Calculated properties

At the r2SCAN meta-GGA level, BaHoFe2O5 (Pmma, No. 51) shows a mean-field transition temperature TMF without 4f moments of 603 K and a Weiss temperature neglecting the 4f magnetic moments of -522 K.